- elementary step BH* → B* + H* on F/Mo(110) (F precoverage 10.7 nm⁻²), in-plane cell area 1.12 nm²: r²SCAN+rVV10//rev-vdW-DF2 (remark: not checked against measurements; the layer rearranges into a higher form than its reference, and a lower one may exist; the layer has a lower arrangement that the search missed) reaction energy (each species adsorbed separately) 0.19 eV
- a free-standing (100) film of 6 cation layers cut from antipolar orthorhombic (Pbca) ZrO2, indexed on a 10.1 × 5.3 × 5.1 Å cell, in-plane lattice relaxed, with areas as cut, bare: r²SCAN+rVV10 (remark: this method missed its lab check) change from the bulk in the spacing between cation layers 1 and 2 (counted from the surface, mean of both faces) -2.5 %, change from the bulk in the spacing between cation layers 2 and 3 (counted from the surface, mean of both faces) 0.1 %, change from the bulk in the spacing between cation layers 3 and 4 (counted from the surface, mean of both faces) -0.4 %
- gaseous RhBr3⁻, anion of: rhodium tribromide: ωB97M-V//ωB97X-D3(BJ) (remark: a ground state's spin is unsure) ground-state spin multiplicity 4
- α-cristobalite SiO<sub>2</sub>(101), θ(F) = 4.9 nm⁻², reaction Si* + F* + SiH4(g) → SiH* + SiH3F(g) at a top Si atom (originally bonded to 3 O and 1 F), surface area of 1.63 nm² per cell: RPBE//r²SCAN+rVV10 (remark: not checked against measurements) reaction energy of the ligand's uptake 0.19 eV
- gaseous RuCpCl(CO)2, name: dicarbonylchloro(cyclopentadienyl)ruthenium: ωB97M-V//ωB97X-D3(BJ) Ru 4d share of the extra electron's orbital in the relaxed anion 50 %, C 2p share of the extra electron's orbital in the relaxed anion 22 %, Cl 3p share of the extra electron's orbital in the relaxed anion 17 %, root-mean-square radius of the extra electron's orbital in the relaxed anion 2.0 Å
- W (space group Im-3m), jump of one solute Ga atom into a neighboring W vacancy, 2.74 Å jump with fractional vector 0.5, 0.5, 0.5: LAK + a wind-force scattering model (remark: the same calculation in r2SCAN missed its lab check; the calculated sign isn't robust; its sign is often wrong in transition metals) electron-wind coefficient K, the wind's effective charge times the resistivity (negative if pushed along the electron flow) (current along the jump) 10 μΩ cm
- Si substituting for Al at the 180° domain wall on (21-30) in wurtzite AlN, charge state +1, one defect per 82 Å² of an IDB* kinked every 2½ cells, wall step displacing the kinks, +2% biaxial strain perpendicular to the polarization: r²SCAN+rVV10 (remark: not checked against measurements; uncorrected for its images' field, which can attract the wall) binding energy to the wall (positive if they attract) 0.082 eV, size of its energy difference between the two domains 0.000 eV
- GeFCl → GeF + Cl (gas phase): PBE0-D3(BJ)//ωB97X-D3(BJ) (remark: not checked against measurements) bond dissociation energy at 0 K 4.22 eV
- gaseous IrF2⁻, triplet, anion of: iridium difluoride: ωB97X-D3(BJ) Hirshfeld charge on the Ir atom -0.32 e, Hirshfeld charge on each F atom -0.34 e, Hirshfeld spin population on the Ir atom 1.72, Hirshfeld spin population on each F atom 0.14
- titanium–xenon neutral-atom pair in isolation, energies in the center-of-mass system, classical scattering by the repulsive branch of the lowest state identified: scalar-relativistic PBE0 (remark: not checked against measurements) momentum-transfer cross section (at 100 eV) 4.97 Å², momentum-transfer cross section (at 300 eV) 2.97 Å², momentum-transfer cross section (at 1000 eV) 1.49 Å², momentum-transfer cross section (at 3000 eV) 0.762 Å²
- amorphous Ga<sub>2</sub>O<sub>3</sub> (a-Ga<sub>2</sub>O<sub>3</sub>), Ga atom (bonded to 5 O; to 4 O without the defect; 3.62 Å from the defect) at an O vacancy holding one H (charge -1; as H on metal; the missing O was bonded to 3 Ga; nearest metals Ga at 1.5 Å, Ga at 1.7 Å, Ga at 2.2 Å, Ga at 2.9 Å and Ga at 3.4 Å): HSE06 on r²SCAN geometries (remark: such values missed their lab check; a learned potential made the glass; metals trap two of the electrons, and in HSE06 such forms are almost never as stable as charge +1; includes a lasting rearrangement of the glass; the sign means little, as η is near 1) quadrupole coupling C_Q of ⁷¹Ga -9.2 MHz
- hexagonal cobalt (space group P6<sub>3</sub>/mmc), (0001) cleavage with Ga replacing Co atoms at the fracture plane, Γ_Ga = 4.78 nm⁻² (1 per 4 primitive 2D cells), cell charge q = 0, cut between atomic planes spaced by 1.98 Å, post-cleavage state with Ga on the geometry-optimized surface: DFT (PBEsol) work function (of the face with Ga) 4.9 eV
- wurtzite aluminum nitride, Cr in an interstitial position: r2SCAN meta-GGA (remark: a lower state may be missing) unpaired electrons (charge +3) 3, unpaired electrons (charge +2) 2, unpaired electrons (charge +1) 1, unpaired electrons (charge 0) 0.0, local moment on the Cr atom (charge +3, in its PAW sphere) 2.44 μB, local moment on the Cr atom (charge +2, in its PAW sphere) 1.60 μB
- tetragonal CaPd<sub>2</sub>P<sub>2</sub> (space group I4/mmm), geometry optimized at the r²SCAN level: HSE06 + Boltzmann transport with a constant mean free path (remark: the same calculation in r2SCAN missed its lab check; the mean Hall coefficient's sign depends on the scattering that is assumed) ordinary weak-field Hall coefficient at 295 K (negative if electron-like) (field along a) 0.082 ×10⁻¹⁰ m³/C, ordinary weak-field Hall coefficient at 295 K (negative if electron-like) (field along c) 0.439 ×10⁻¹⁰ m³/C, ordinary weak-field Hall coefficient at 295 K (negative if electron-like) (averaged over directions) 0.201 ×10⁻¹⁰ m³/C
- cluster of 2 Pt atoms on the bare MgO(100) surface, unreacted adsorbed state: DFT (PBEsol) (remark: the same calculation in r2SCAN+rVV10 missed its lab check) energy of the heaped or upright form less the flat-lying form -0.10 eV
- reaction Rh(Me-amd)(CO)2* → Rh(CH3NC(CH3)NCH2)(CO)2* + H* on Rh(111), Me-amd: N,N'-dimethylacetamidinate: RPBE//rev-vdW-DF2 (remark: this method puts whole depositions too far uphill; a bond is so stretched that an adsorbate may be little more than its pieces; a ligand is bound by another atom than usual) reaction energy (each species adsorbed separately) 0.11 eV